We ran HSE06 + spin-orbit coupling on Nb5Ga13 in Cmmm and found that its conductivity-to-relaxation-time ratio (undoped, c direction, 300 K) is 270 ×10¹⁸ per Ω m s, its conductivity-to-relaxation-time ratio (undoped, c direction, 600 K) is 270 ×10¹⁸ per Ω m s and its conductivity-to-relaxation-time ratio (undoped, c direction, 900 K) is 260 ×10¹⁸ per Ω m s.
When CePaN₂Se in Cm is calculated with DFT (r2SCAN), the E_f is -2.06 eV atom⁻¹.
We ran r²SCAN with HSE06 band edges on interstitial Nb in LuNbO4 in P2/c and found that its zero-phonon line for hole capture in charge state +3 is 2.51 eV, its lattice relaxation energy for hole capture by the +3 charge state is 0.82 eV, its ⟨ħω⟩ (h⁺ capture, initial q = +3) is 52 meV, its lower limit of the Huang-Rhys parameter for hole capture at q = +3 is 15.6, its classical energy barrier for hole capture by multiphonon emission at charge +3 is 0.87 eV and its vertical emission energy for radiative hole capture by the +3 state is 1.69 eV.
We ran r²SCAN + spin-orbit coupling on double perovskite Ba₂MgUO₆ (remark: The undoped crystal's own electrons and holes change the coefficient by 10 μV/K or more up to 10¹⁸ per cm³ at 900 K, and the second set's often at heavier doping and lower temperature too. Those values hang on the gap, and on giving electrons and holes the same relaxation time. r2SCAN usually makes a gap too narrow. HSE06 gives these bands a gap of 3.63 eV; The electrons are so heavy that they may hop rather than move in bands, which the calculation assumes) and found that its intrinsic thermopower at 900 K with a scattering rate proportional to the density of states is 1229 uV/K.
We ran r²SCAN with HSE06 band edges on a Sb_Te center in Ge(TeO₃)₂ in P2₁/c (under the most favorable growth conditions for the defect) (remark: further charges may be stable) and found that its defect formation energy ΔH_D,q (q = +3, E_F = E_V) is -0.33 eV and its defect formation energy ΔH_D,q (q = +2, E_F = E_V) is 0.69 eV.
When the 197Au Mössbauer parameters of La₃PtAu₂ in Immm is calculated with DFT (r2SCAN), the Au quadrupole splitting is -1.05 mm/s, the V_zz(Au) is -9.12 ×10²¹ V/m² and the gold electric field gradient (EFG) asymmetry parameter is 0.72.
We ran r²SCAN+rVV10 on CdAlCl₄ in P1̄ and found that its Cd RMS displacement per axis at 0 K is 0.056 angstrom, its Al RMS displacement per axis at 0 K is 0.059 angstrom and its Cl RMS displacement per axis at 0 K is 0.068 angstrom.
When electrons in Sb2Se2S in R-3m is calculated with r²SCAN + spin-orbit coupling (remark: The undoped crystal's own electrons and holes change the coefficient by 10 μV/K or more up to 10¹⁸ per cm³ at 300 K, up to 10¹⁹ at 600 K and up to 10¹⁹ at 900 K, and the second set's often at heavier doping and lower temperature too. Those values, of which some even have their sign reversed, hang on the gap, and on giving electrons and holes the same relaxation time. r2SCAN usually makes a gap too narrow. HSE06 gives these bands a gap of 0.18 eV), the 900 K Seebeck coefficient when doped to 1e+18 carriers per cubic centimeter is 13 uV/K.
When V₂AuGa in P4/nmm is calculated with DFT (r2SCAN), the V_zz(Au) is -5.86 ×10²¹ V/m², the gold electric field gradient (EFG) asymmetry parameter is 0.00, the size of the Au NMR quadrupolar coupling C_Q is 77.5 MHz and the highest Au NQR frequency is 38.8 MHz.
We ran DFT (r2SCAN) on Cr₂Co₂₁B₆ in Fm3̄m and found that its bulk-to-shear modulus ratio is 2.53.
When Ni₂IrSe₄ in Imma is calculated with DFT (r2SCAN), the V_zz(Ir) is -9.35 ×10²¹ V/m², the iridium electric field gradient (EFG) asymmetry parameter is 0.14, the size of the Ir NMR quadrupolar coupling C_Q is 184 MHz and the highest Ir NQR frequency is 92.6 MHz.
We ran DFT (r2SCAN) on the 193Ir Mössbauer parameters of IrGa₂Sn in Cmcm and found that its Ir quadrupole splitting is 2.01 mm/s, its V_zz(Ir) is 11.9 ×10²¹ V/m² and its iridium electric field gradient (EFG) asymmetry parameter is 0.78.
We ran DFT (r2SCAN) on the 193Ir Mössbauer parameters of Sr₃LuIrO₆ in R3̄c and found that its Ir quadrupole splitting is 0.66 mm/s, its V_zz(Ir) is 4.31 ×10²¹ V/m² and its iridium electric field gradient (EFG) asymmetry parameter is 0.00.
We ran r²SCAN+rVV10 on La₆IrI₁₀ in P1̄ and found that its E_above_hull is 12 meV/atom, its cohesive energy (E_coh) is 4.38 eV atom⁻¹, its calculated density is 5.39 g cm⁻³ and its SOC-corrected formation energy is -1.571 eV atom⁻¹.
We ran r²SCAN+rVV10 shifted to the HSE06 gap on AgCuCl₄ in C2/c and found that its index of refraction n for 589 nm light is 1.71.
When I41md NbP(001) on P-3m1 Cs2PtC2(11-20) is calculated with r²SCAN+rVV10 (remark: this method failed a lab check: work of separation), the work of separation is 0.68 J m-2.
When La6PN4 in Cmcm is calculated with DFT (r2SCAN), the magnetic moment per atom is 0.00 μB/atom.
We ran r²SCAN with HSE06 band edges on Pr on K's site in KSnO(PO4) in Pna21 (site 4a at 0.13 0.78 0.26, in the growth that favours it most) (remark: further charges may be stable) and found that its defect formation energy ΔH_D,q (q = +1, E_F = E_V) is 0.12 eV.
When Ca₄BiNTe in Cmcm is calculated with r²SCAN+rVV10 and r²SCAN, the m* (hole polaron) is 0.44 m_0.
We ran HSE06 + spin-orbit coupling on holes in FeTa2S6 in Cm and found that its (S²σ/τ)_max at T = 300 K is 8.6 ×10¹⁰ W/(m K² s), its (S²σ/τ)_max at T = 600 K is 17 ×10¹⁰ W/(m K² s) and its (S²σ/τ)_max at T = 900 K is 29 ×10¹⁰ W/(m K² s).
When V₅W₄Fe in P4/mmm is calculated with DFT (r2SCAN), the universal anisotropy index A^U is 0.54.
When skutterudite ThOs₄As₁₂ (calculated at 300 K) is calculated with DFT (r2SCAN), the four-phonon share of heat-carrying phonon scattering in per cent is 9 and the wave-like tunneling share of κ_L in percent is 3.
We ran DFT (r2SCAN) on berlinite (AlPO₄) (calculated at 300 K) and found that its grain-interior phonon thermal conductivity parallel to a at 100 nm grain size is 3.0 W/m-K, its κ_L along b in a single 100 nm grain is 3.0 W/m-K and its c-axis κ_ph within one 100 nm crystallite is 6.1 W/m-K.
When BaAuAl2Si in I4mm is calculated with DFT (r2SCAN), the V_zz(Au) is -4.29 ×10²¹ V/m² and the gold electric field gradient (EFG) asymmetry parameter is 0.00.
We ran HSE06 + spin-orbit coupling on CuRhSnS₄ in Imma and found that its intrinsic thermopower at 900 K with a scattering rate proportional to the density of states is -845 uV/K.
We ran r²SCAN with HSE06 band edges on a Wᵢ center in ordered PbZr₀.₅Ti₀.₅O₃ in R3m (remark: further charges may be stable) and found that its (2+/0) level relative to the valence band maximum is 2.83 eV, its (2+/0) level's depth below the conduction band minimum is 1.06 eV, its (0/1−) level relative to the valence band maximum is 3.20 eV, its (0/1−) level's depth below the conduction band minimum is 0.69 eV, its (1−/2−) level relative to the valence band maximum is 3.44 eV and its (1−/2−) level's depth below the conduction band minimum is 0.45 eV.
When Y₃Rh₂AuZn₃ in P6̄2m is calculated with DFT (r2SCAN), the V_zz(Au) is 13.0 ×10²¹ V/m² and the gold electric field gradient (EFG) asymmetry parameter is 0.00.
When CaCoRu2B2 in Cmmm is calculated with r²SCAN + spin-orbit coupling, the magnetocrystalline anisotropy constant is 0.26 MJ/m³ and the magnetic anisotropy energy (MAE) is 0.12 meV per magnetic atom.
We ran r²SCAN+U+rVV10 on Fe₂OsCl₈ in P1̄ and found that its magnetic moment per atom is 0.00 μB/atom.
When VS₃O₉ in Cc is calculated with r²SCAN+U shifted to the HSE06 gap, the direct optical absorption coefficient α at λ = 589 nm is 0.00 per μm and the ideal solar cell efficiency η (thickness L = 0.5 μm, direct absorption) is 12.8 %.
We ran DFT (r2SCAN) on RhIr in C2/m and found that its rhodium electric field gradient (EFG) asymmetry parameter is 0.19, its V_zz(Ir) is -1.21 ×10²¹ V/m², its iridium electric field gradient (EFG) asymmetry parameter is 0.40, its size of the Ir NMR quadrupolar coupling C_Q is 23.9 MHz and its highest Ir NQR frequency is 12.3 MHz.
We ran r²SCAN + spin-orbit coupling on Ni2PtAu in P4/nmm and found that its magnetocrystalline anisotropy constant is 0.68 MJ/m³, its magnetic anisotropy energy (MAE) is 0.12 meV per magnetic atom, its anisotropy field is 4.2 T, its dimensionless magnetic hardness (κ) is 2.25 and its upper bound on (BH)_max is 34 kJ/m³.